Calculated properties

At the LDA level, Pb3Sn3Se4S2 (P1) shows a ΔH_mix relative to PbSnSe2 (R3m) and PbSnS2 (R3m) of 6.635 meV per atom.